DFT results

compound & case & functional & remark & result \\
\hline
the reaction SiBr2Cl* → SiBr2* + Cl* on Si-terminated C49-TiSi2(021) (axes a < c < b) & - & harmonic transition-state theory on r2SCAN+rVV10//rev-vdW-DF2 & the same calculation in rev-vdW-DF2 missed its lab check on barriers; the saddle has no imaginary mode on a rigid slab; the barrier may be too low, as DFT didn't follow the whole path & log₁₀ of the forward rate constant k$_f$ (s⁻¹) at 200 °C 6.8; log₁₀ of the forward rate constant k$_f$ (s⁻¹) at 300 °C 7.8; log₁₀ of the forward rate constant k$_f$ (s⁻¹) at 400 °C 8.5; log10 of the reverse rate coefficient in s⁻¹ per surface site at 300 °C, for unit coverages of the reacting species 1.7 \\
reaction AlH$_3$* + CuI* → AlH$_3$I* + Cu* on the Al-terminated θ-CuAl$_2$(001) surface & - & harmonic transition-state theory on optB88-vdW//rev-vdW-DF2 & the same calculation in rev-vdW-DF2 missed its lab check on barriers & log10 of the forward rate constant in site⁻¹ s⁻¹ at 200 °C and unit coverages 7.1; log10 of the forward rate constant in site⁻¹ s⁻¹ at 300 °C and unit coverages 8.1; log10 of the forward rate constant in site⁻¹ s⁻¹ at 400 °C and unit coverages 8.9 \\
the reaction TaBr3* → TaBr2* + Br* on N-terminated ε-TaN(10-11) & - & harmonic transition-state theory on optB88-vdW//rev-vdW-DF2 & the same calculation in rev-vdW-DF2 missed its lab check on barriers & log₁₀ of the forward rate constant k$_f$ (s⁻¹) at 200 °C 10.8; log₁₀ of the forward rate constant k$_f$ (s⁻¹) at 300 °C 11.1; log₁₀ of the forward rate constant k$_f$ (s⁻¹) at 400 °C 11.4; log10 of the reverse rate coefficient in s⁻¹ per surface site at 300 °C, for unit coverages of the reacting species 7.6 \\
BH* → B* + H* on O-precovered Mo(110) (8.0 O/nm²) & A = 1.12 nm² & harmonic transition-state theory on r2SCAN+rVV10//rev-vdW-DF2 & the same calculation in rev-vdW-DF2 missed its lab check on clean surfaces' barriers; the barrier may be too high, as the path starts above the reactants' lowest state & log₁₀ of the forward rate constant k$_f$ (s⁻¹) at 200 °C 8.4; log₁₀ of the forward rate constant k$_f$ (s⁻¹) at 300 °C 9.1; log₁₀ of the forward rate constant k$_f$ (s⁻¹) at 400 °C 9.7; log10 of the reverse rate coefficient in s⁻¹ per surface site at 300 °C, for unit coverages of the reacting species 9.0 \\
RhCl(PF3)2* → Rh(PF3)2* + Cl* step on the Si-terminated RhSi(011) slab (MnP prototype, axes b < a < c) & - & harmonic transition-state theory on optB88-vdW//rev-vdW-DF2 & the same calculation in rev-vdW-DF2 missed its lab check on barriers; the barrier may be too low, as DFT didn't follow the whole path; it probably has a faster way to split & log₁₀ of the forward rate constant k$_f$ (s⁻¹) at 200 °C 7.2; log₁₀ of the forward rate constant k$_f$ (s⁻¹) at 300 °C 8.1; log₁₀ of the forward rate constant k$_f$ (s⁻¹) at 400 °C 8.8; log10 of the reverse rate coefficient in s⁻¹ per surface site at 300 °C, for unit coverages of the reacting species 3.3; common logarithm of the reaction probability per molecule striking the surface from the gas at 300 °C 0.0 \\
Ti(C5H5)Cl3(ad) + AlCl3(ad) → Ti(C5H5)Cl2(ad) + AlCl4(ad) on Al3Ti(110) (Al-terminated) & - & harmonic transition-state theory on rev-vdW-DF2 & this method missed its lab check on barriers; a lower path, on which other bonds change too, may exist & log10 of the forward rate constant in site⁻¹ s⁻¹ at 200 °C and unit coverages 6.1; log10 of the forward rate constant in site⁻¹ s⁻¹ at 300 °C and unit coverages 7.0; log10 of the forward rate constant in site⁻¹ s⁻¹ at 400 °C and unit coverages 7.7; log10 of the reverse rate coefficient in s⁻¹ per surface site at 300 °C, for unit coverages of the reacting species 3.5 \\
the reaction Ni(CO)4* → Ni(CO)3* + CO* on Al/Ni-terminated NiAl(110) precovered with 5.3 CH3 per nm² & 0.94 nm² cell & harmonic transition-state theory on RPBE//rev-vdW-DF2 & the layer rearranges into a lower form than its reference; counts from the reactant's rearranged layer; the top may be too high, as its layer is in a higher form than the reactant's; may be too fast, as any rise to the separated fragments isn't counted; the reactant is unbound in this method, so this means little & log₁₀ of the forward rate constant k$_f$ (s⁻¹) at 200 °C -3.4; log₁₀ of the forward rate constant k$_f$ (s⁻¹) at 300 °C -1.0; log₁₀ of the forward rate constant k$_f$ (s⁻¹) at 400 °C 0.6 \\
the reaction H2* + Cl* → HCl* + H* on Si-terminated tetragonal MoSi2(112) & - & harmonic transition-state theory on rev-vdW-DF2 & this method missed its lab check on barriers & log10 of the forward rate constant in site⁻¹ s⁻¹ at 200 °C and unit coverages -2.2; log10 of the forward rate constant in site⁻¹ s⁻¹ at 300 °C and unit coverages -0.2; log10 of the forward rate constant in site⁻¹ s⁻¹ at 400 °C and unit coverages 1.2; log10 of the reverse rate coefficient in s⁻¹ per surface site at 300 °C, for unit coverages of the reacting species 8.8 \\
Ir(c-CCHCHCHCH)* → Ir* + c-CCHCHCHCH* on Ir(211) & - & harmonic transition-state theory on RPBE//rev-vdW-DF2 & - & log₁₀ of the forward rate constant k$_f$ (s⁻¹) at 200 °C -0.8; log₁₀ of the forward rate constant k$_f$ (s⁻¹) at 300 °C 1.7; log₁₀ of the forward rate constant k$_f$ (s⁻¹) at 400 °C 3.4; log10 of the reverse rate coefficient in s⁻¹ per surface site at 300 °C, for unit coverages of the reacting species 6.2 \\
dissociation of adsorbed EtCp into cyclo[C(CHCH$_3$)CHCHCHCH]* and H* on the Ru(10$\bar{1}$1) surface & - & harmonic transition-state theory on RPBE//rev-vdW-DF2 & - & log₁₀ of the forward rate constant k$_f$ (s⁻¹) at 200 °C 13.0; log₁₀ of the forward rate constant k$_f$ (s⁻¹) at 300 °C 13.1; log₁₀ of the forward rate constant k$_f$ (s⁻¹) at 400 °C 13.1; log10 of the reverse rate coefficient in s⁻¹ per surface site at 300 °C, for unit coverages of the reacting species 7.6 \\
elementary step CHNH$_2$* → CHNH* + H* at the Co/Si-terminated (110) surface of CoSi$_2$ & - & harmonic transition-state theory on rev-vdW-DF2 & this method missed its lab check on barriers & log₁₀ of the forward rate constant k$_f$ (s⁻¹) at 200 °C 5.3; log₁₀ of the forward rate constant k$_f$ (s⁻¹) at 300 °C 6.7; log₁₀ of the forward rate constant k$_f$ (s⁻¹) at 400 °C 7.6; log10 of the reverse rate coefficient in s⁻¹ per surface site at 300 °C, for unit coverages of the reacting species 4.5 \\
CHNH$_2$(ads) → NH$_2$(ads) + CH(ads) on mixed-terminated (N/Ti) TiN(100) & - & harmonic transition-state theory on RPBE//rev-vdW-DF2 & - & log₁₀ of the forward rate constant k$_f$ (s⁻¹) at 200 °C 4.7; log₁₀ of the forward rate constant k$_f$ (s⁻¹) at 300 °C 6.3; log₁₀ of the forward rate constant k$_f$ (s⁻¹) at 400 °C 7.5; log10 of the reverse rate coefficient in s⁻¹ per surface site at 300 °C, for unit coverages of the reacting species 5.0 \\
the reaction CH3N(CH)CH2CN(CH3)CH3* → CH3N(C)CH2CN(CH3)CH3* + H* on Ni(111) & - & harmonic transition-state theory on r2SCAN+rVV10//rev-vdW-DF2 & the same calculation in rev-vdW-DF2 missed its lab check on barriers & log₁₀ of the forward rate constant k$_f$ (s⁻¹) at 200 °C 10.7; log₁₀ of the forward rate constant k$_f$ (s⁻¹) at 300 °C 11.2; log₁₀ of the forward rate constant k$_f$ (s⁻¹) at 400 °C 11.6; log10 of the reverse rate coefficient in s⁻¹ per surface site at 300 °C, for unit coverages of the reacting species 6.5 \\
the reaction cyclo[CH2CH2CH2CHCH]* → cyclo[CH2CH2CHCHCH]* + H* on Ni-terminated δ-Ni2Si(100) (axes b < a < c) & - & harmonic transition-state theory on rev-vdW-DF2 & this method missed its lab check on barriers & log₁₀ of the forward rate constant k$_f$ (s⁻¹) at 200 °C 5.2; log₁₀ of the forward rate constant k$_f$ (s⁻¹) at 300 °C 6.6; log₁₀ of the forward rate constant k$_f$ (s⁻¹) at 400 °C 7.6; log10 of the reverse rate coefficient in s⁻¹ per surface site at 300 °C, for unit coverages of the reacting species 8.7; common logarithm of the reaction probability per molecule striking the surface from the gas at 300 °C 0.0 \\
conversion of SiN(CH$_3$)$_2$* + H* to HN(CH$_3$)$_2$* + Si* over IrSi(011) with Si termination (b the shortest axis, c the longest) & - & harmonic transition-state theory on optB88-vdW//rev-vdW-DF2 & the same calculation in rev-vdW-DF2 missed its lab check on barriers & log10 of the forward rate constant in site⁻¹ s⁻¹ at 200 °C and unit coverages 2.2; log10 of the forward rate constant in site⁻¹ s⁻¹ at 300 °C and unit coverages 4.1; log10 of the forward rate constant in site⁻¹ s⁻¹ at 400 °C and unit coverages 5.5; log10 of the reverse rate coefficient in s⁻¹ per surface site at 300 °C, for unit coverages of the reacting species 4.1 \\
SiH$_3$OC(CF$_3$)(CHC(CF$_3$)(O))* → SiH$_2$OC(CF$_3$)(CHC(CF$_3$)(O))* + H* on Cu(111) & - & harmonic transition-state theory on rev-vdW-DF2 & this method missed its lab check on barriers; it probably has a faster way to split & log₁₀ of the forward rate constant k$_f$ (s⁻¹) at 200 °C 11.6; log₁₀ of the forward rate constant k$_f$ (s⁻¹) at 300 °C 11.7; log₁₀ of the forward rate constant k$_f$ (s⁻¹) at 400 °C 11.8; log10 of the reverse rate coefficient in s⁻¹ per surface site at 300 °C, for unit coverages of the reacting species 8.0; common logarithm of the reaction probability per molecule striking the surface from the gas at 300 °C -0.4 \\
surface reaction MoO$_2$(NH$_3$)Cl(ads) → MoO$_2$Cl(ads) + NH$_3$(ads) on Mo/N-terminated β-Mo$_2$N(001) & - & harmonic transition-state theory on optB88-vdW//rev-vdW-DF2 & the same calculation in rev-vdW-DF2 missed its lab check on barriers; DFT didn't follow the whole path & log₁₀ of the forward rate constant k$_f$ (s⁻¹) at 200 °C 10.9; log₁₀ of the forward rate constant k$_f$ (s⁻¹) at 300 °C 11.2; log₁₀ of the forward rate constant k$_f$ (s⁻¹) at 400 °C 11.4 \\
splitting of chemisorbed CHNH into adsorbed HCN and a hydrogen adatom on Si-terminated NiSi$_2$(111) & - & harmonic transition-state theory on rev-vdW-DF2 & this method missed its lab check on barriers & log₁₀ of the forward rate constant k$_f$ (s⁻¹) at 200 °C -1.6; log₁₀ of the forward rate constant k$_f$ (s⁻¹) at 300 °C 0.9; log₁₀ of the forward rate constant k$_f$ (s⁻¹) at 400 °C 2.7; log10 of the reverse rate coefficient in s⁻¹ per surface site at 300 °C, for unit coverages of the reacting species 3.1 \\
the reaction chain-C6* → CCCCC* + C* on Si-terminated PtSi(011) (axes b < a < c) & chain-C6: a chain of bare carbon atoms & harmonic transition-state theory on rev-vdW-DF2 & this method missed its lab check on barriers & log₁₀ of the forward rate constant k$_f$ (s⁻¹) at 200 °C -14.8; log₁₀ of the forward rate constant k$_f$ (s⁻¹) at 300 °C -10.1; log₁₀ of the forward rate constant k$_f$ (s⁻¹) at 400 °C -6.8; log10 of the reverse rate coefficient in s⁻¹ per surface site at 300 °C, for unit coverages of the reacting species 4.8 \\
reaction Al(Me-amd)* → Al* + Me-amd* on Al-terminated RuAl(100) & Me-amd: N,N'-dimethylacetamidinate & harmonic transition-state theory on r2SCAN+rVV10//rev-vdW-DF2 & the same calculation in rev-vdW-DF2 missed its lab check on barriers & log₁₀ of the forward rate constant k$_f$ (s⁻¹) at 200 °C 12.0; log₁₀ of the forward rate constant k$_f$ (s⁻¹) at 300 °C 12.3; log₁₀ of the forward rate constant k$_f$ (s⁻¹) at 400 °C 12.6; log10 of the reverse rate coefficient in s⁻¹ per surface site at 300 °C, for unit coverages of the reacting species 9.2 \\
O$_2$(ads) → 2 O(ads) on Cp-covered Rh(111) (1.9 Cp nm⁻²) & A = 1.57 nm² & harmonic transition-state theory on rev-vdW-DF2 & this method missed its lab check on clean surfaces' barriers & log₁₀ of the forward rate constant k$_f$ (s⁻¹) at 200 °C 12.5; log₁₀ of the forward rate constant k$_f$ (s⁻¹) at 300 °C 12.6; log₁₀ of the forward rate constant k$_f$ (s⁻¹) at 400 °C 12.6; log10 of the reverse rate coefficient in s⁻¹ per surface site at 300 °C, for unit coverages of the reacting species -9.4 \\
elementary step PH$_3$* → PH$_2$* + H* at the Al/Co-terminated (110) surface of CoAl & - & harmonic transition-state theory on optB88-vdW//rev-vdW-DF2 & the same calculation in rev-vdW-DF2 missed its lab check on barriers; the saddle is mainly another motion than the bond's breaking & log₁₀ of the forward rate constant k$_f$ (s⁻¹) at 200 °C 10.9; log₁₀ of the forward rate constant k$_f$ (s⁻¹) at 300 °C 11.1; log₁₀ of the forward rate constant k$_f$ (s⁻¹) at 400 °C 11.2; log10 of the reverse rate coefficient in s⁻¹ per surface site at 300 °C, for unit coverages of the reacting species 2.7; common logarithm of the reaction probability per molecule striking the surface from the gas at 300 °C 0.0 \\
the reaction CH3* → CH2* + H* on Si-terminated TaSi2(10-12) & - & harmonic transition-state theory on RPBE//rev-vdW-DF2 & - & log₁₀ of the forward rate constant k$_f$ (s⁻¹) at 200 °C 5.5; log₁₀ of the forward rate constant k$_f$ (s⁻¹) at 300 °C 6.8; log₁₀ of the forward rate constant k$_f$ (s⁻¹) at 400 °C 7.7 \\
CH$_2$CH(ads) → CH$_2$(ads) + CH(ads) on mixed-terminated (Ni/Si) NiSi(111) & - & harmonic transition-state theory on r2SCAN+rVV10//rev-vdW-DF2 & the same calculation in rev-vdW-DF2 missed its lab check on barriers; the barrier may be too low, as DFT didn't follow the whole path & log₁₀ of the forward rate constant k$_f$ (s⁻¹) at 200 °C -7.3; log₁₀ of the forward rate constant k$_f$ (s⁻¹) at 300 °C -3.7; log₁₀ of the forward rate constant k$_f$ (s⁻¹) at 400 °C -1.1; log10 of the reverse rate coefficient in s⁻¹ per surface site at 300 °C, for unit coverages of the reacting species -1.6 \\
elementary step Al(C$_2$H$_5$)Br$_2$* → Al(C$_2$H$_5$)Br* + Br* at the Al/Sc-terminated (111) surface of Al$_3$Sc & - & harmonic transition-state theory on RPBE//rev-vdW-DF2 & - & log₁₀ of the forward rate constant k$_f$ (s⁻¹) at 200 °C 11.5; log₁₀ of the forward rate constant k$_f$ (s⁻¹) at 300 °C 11.7; log₁₀ of the forward rate constant k$_f$ (s⁻¹) at 400 °C 11.8; log10 of the reverse rate coefficient in s⁻¹ per surface site at 300 °C, for unit coverages of the reacting species 9.5; common logarithm of the reaction probability per molecule striking the surface from the gas at 300 °C 0.0 \\
the reaction WOI2* → WI2* + O* on W(110) & - & harmonic transition-state theory on r2SCAN+rVV10//rev-vdW-DF2 & the same calculation in rev-vdW-DF2 missed its lab check on barriers; further bonds break past the saddle & log₁₀ of the forward rate constant k$_f$ (s⁻¹) at 200 °C 4.9; log₁₀ of the forward rate constant k$_f$ (s⁻¹) at 300 °C 6.2; log₁₀ of the forward rate constant k$_f$ (s⁻¹) at 400 °C 7.0 \\
the reaction SiN(CH3)2* → N(CH3)2* + Si* on Co/Si-terminated CoSi(100) & - & harmonic transition-state theory on optB88-vdW//rev-vdW-DF2 & the same calculation in rev-vdW-DF2 missed its lab check on barriers; no saddle was found on the path & log₁₀ of the forward rate constant k$_f$ (s⁻¹) at 200 °C 11.5; log₁₀ of the forward rate constant k$_f$ (s⁻¹) at 300 °C 12.0; log₁₀ of the forward rate constant k$_f$ (s⁻¹) at 400 °C 12.4; log10 of the reverse rate coefficient in s⁻¹ per surface site at 300 °C, for unit coverages of the reacting species 10.0 \\
H-transfer step from adsorbed CH$_3$CHC to the Co(0001) surface, CH$_3$CHC* → CH$_2$CHC* + H* & - & harmonic transition-state theory on rev-vdW-DF2 & this method missed its lab check on barriers & log₁₀ of the forward rate constant k$_f$ (s⁻¹) at 200 °C 5.1; log₁₀ of the forward rate constant k$_f$ (s⁻¹) at 300 °C 6.4; log₁₀ of the forward rate constant k$_f$ (s⁻¹) at 400 °C 7.4; log10 of the reverse rate coefficient in s⁻¹ per surface site at 300 °C, for unit coverages of the reacting species 5.7 \\
dissociation of SiH$_2$CH$_3$* into SiHCH$_3$* and H* on the Si-terminated TiSi(210) surface (lattice parameters b < c < a) & - & harmonic transition-state theory on rev-vdW-DF2 & this method missed its lab check on barriers & log₁₀ of the forward rate constant k$_f$ (s⁻¹) at 200 °C 11.1; log₁₀ of the forward rate constant k$_f$ (s⁻¹) at 300 °C 11.5; log₁₀ of the forward rate constant k$_f$ (s⁻¹) at 400 °C 11.8; log10 of the reverse rate coefficient in s⁻¹ per surface site at 300 °C, for unit coverages of the reacting species 12.3 \\